Sn3CuZn3SiP8 [C2] by HSE06 (remark: doubtful: it includes the strain energy of another functional's geometry) → formation energy referenced to the C2 phases of Zn4Sn3SiP8 and Cu4Sn3SiP8 8.166 meV per atom